Benchmark for cubic spinel Mn3O4 (Fd-3m)

Lattice constant a: expt.: 8.7 Å (γ, cubic) | calculated: DFT (PBEsol) 8.372 Å